Compound, System, Method, Remark, "V_built-in (top-electrode minus bottom-electrode electron barrier, zero electric displacement) [V]"
short-circuited Mo(110)/HfO2(001)/Mo(110) capacitor with a polar Pca2_1 film, "8 cation planes thick, bcc Mo strained to fit the film, abrupt single-domain model, polarization counted from cubic fluorite, with 1 O removed for each outermost cation at its top interface", RPBE on r²SCAN+rVV10 geometries, "not checked against measurements; such voltages were far off in lab checks, mostly with the wrong sign", -0.87
short-circuited Ru(0001)/Hf0.5Zr0.5O2(111)/Ru(0001) capacitor with a polar Pca2_1 film, "6 cation planes thick, ordered alloy, hcp Ru strained to fit the film, abrupt single-domain model, polarization counted from cubic fluorite, with Zn in place of all the outermost cations and 1 O removed for each outermost cation at its top interface", r²SCAN+rVV10, "not checked against measurements; such voltages were far off in lab checks, mostly with the wrong sign", 0.91
short-circuited W(110)/Hf0.5Zr0.5O2(001)/W(110) capacitor with a polar Pca2_1 film, "8 cation planes thick, ordered alloy, bcc W strained to fit the film, abrupt single-domain model, polarization counted from cubic fluorite, with 1 O removed for each outermost cation at its top interface", LDA on r²SCAN+rVV10 geometries, "not checked against measurements; such voltages were far off in lab checks, mostly with the wrong sign", -0.66
a shorted capacitor of polar (Pca21) ZrO2 (001) between W(110) electrodes, "8 cation planes thick, bcc W strained to fit the film, abrupt single-domain model, polarization counted from cubic fluorite, with 1/2 O added for each outermost cation at its top interface", RPBE on r²SCAN+rVV10 geometries, "not checked against measurements; such voltages were far off in lab checks, mostly with the wrong sign", -0.31
Mo(110)/wz-Al0.67Sc0.33N(0001)/Mo(110) heterostructure under short-circuit conditions, "8 cation planes thick, ordered alloy with zigzag chains of the rarer cation, bcc Mo strained to fit the film, abrupt single-domain model, with Sc in place of all the outermost cations at its top interface", LDA on r²SCAN+rVV10 geometries, "not checked against measurements; carriers spilled into the film in r2SCAN+rVV10, so barriers and fields reflect a pinned band edge, not the interface; such voltages were far off in lab checks, mostly with the wrong sign", -0.28
W(110)/wz-Al0.67Sc0.33N(0001)/W(110) heterostructure under short-circuit conditions, "8 cation planes thick, ordered alloy with zigzag chains of the rarer cation, bcc W strained to fit the film, abrupt single-domain model, with 1/3 N removed for each outermost cation at its top interface", RPBE on r²SCAN+rVV10 geometries, "not checked against measurements; such voltages were far off in lab checks, mostly with the wrong sign", -0.16
short-circuited RuAl(110)/Hf0.5Zr0.5O2(001)/RuAl(110) capacitor with a ferroelectric Pca2_1 film, "8 cation planes thick, ordered alloy, CsCl-type RuAl strained to fit the film, abrupt single-domain model, polarization counted from cubic fluorite, with 1/2 O added and 1/2 H added for each outermost cation at its top interface", LDA on r²SCAN+rVV10 geometries, "not checked against measurements; such voltages were far off in lab checks, mostly with the wrong sign", 0.08
short-circuited Mo(110)/Hf0.5Zr0.5O2(001)/Mo(110) capacitor with a polar Pca2_1 film, "8 cation layers thick, ordered alloy, bcc Mo strained to match the film, abrupt single-domain model, polarization referenced to cubic fluorite, 1/2 F added per outermost cation at the top interface", RPBE on r²SCAN+rVV10 geometries, "not checked against measurements; such voltages were far off in lab checks, mostly with the wrong sign", 0.02
"MFM capacitor at 0 V (ferroelectric: Pca21 Hf0.5Zr0.5O2 (111), both electrodes: Rh (111))", "6 cation planes thick, ordered alloy, fcc Rh strained to fit the film, abrupt single-domain model, polarization counted from cubic fluorite, with 1/2 N added for each outermost cation at its top interface", LDA on r²SCAN+rVV10 geometries, "not checked against measurements; such voltages were far off in lab checks, mostly with the wrong sign", 0.35
"MFM capacitor at 0 V (ferroelectric: tetragonal P4mm PbZr0.5Ti0.5O3 (001), both electrodes: Al (001))", "16 cation planes thick, ending in (Zr,Ti)O2 below and PbO above, ordered alloy, fcc Al strained to fit the film, abrupt single-domain model", RPBE on r²SCAN+rVV10 geometries, "not checked against measurements; an electrode reconstructed; carriers spilled into the film in r2SCAN+rVV10, so barriers and fields reflect a pinned band edge, not the interface; such voltages were far off in lab checks, mostly with the wrong sign", 0.72
short-circuited Ru(0001)/ZrO2(111)/Ru(0001) capacitor with a polar Pca2_1 film, "6 cation planes thick, hcp Ru strained to fit the film, abrupt single-domain model, polarization counted from cubic fluorite, with 1/2 H added for each outermost cation at its top interface", RPBE on r²SCAN+rVV10 geometries, "not checked against measurements; such voltages were far off in lab checks, mostly with the wrong sign", -0.02